* hexagonal ordered Sn0.5Ge0.5 (P6_3mc, No. 186), (10-10) face: r2SCAN meta-GGA work function 4.30 eV
* tetragonal SrBiCoTiO6 (P4mm, No. 99): r2SCAN meta-GGA formation energy -2.31 eV/atom
* rhombohedral Au3TiTa3O11 (R-3c, No. 167): Meep, on r2SCAN with the gap of HSE06 efficiency of a flat lens's zone at 532 nm 28 %
* tetragonal Cd5OS4 (I-4m2, No. 119): r2SCAN meta-GGA bulk modulus 67 GPa
* triclinic BaSi7P10 (P1, No. 1): HSE06 hybrid DFT computed band gap 1.37 eV
* tetragonal Rb2MgH4 (I4/mmm, No. 139), wavelength: 248, thickness: 2000, diameter: 50, bias: 3, gap: HSE06, bands: semilocal: HSE06, with r2SCAN's spin-orbit correction computed band gap in the photodiode 4.28 eV
* tetragonal Zr2(BO4)(AsO4) (I-4m2, No. 119): r2SCAN meta-GGA magnetic moment 0.00 μB/atom
* BaScHfSbSe6 (Pc): HSEsol static dielectric constant 23.0
* orthorhombic Sr2ScIn2GaO8 (Pmc2_1, No. 26), without spin polarization: r2SCAN meta-GGA density 6.14 g/cm³, cohesive energy 5.30 eV/atom
* triclinic BaSr2CaSnSeS4 (P1, No. 1): r2SCAN+rVV10 energy above competing phases 62 meV/atom
* hexagonal Hf3Ru3GeAs2 (P-62m, No. 189): r2SCAN meta-GGA volume 16.1 Å³/atom
* monoclinic Pb2Sb2Si2O9 (P2_1/c, No. 14): r2SCAN meta-GGA formation energy -1.99 eV/atom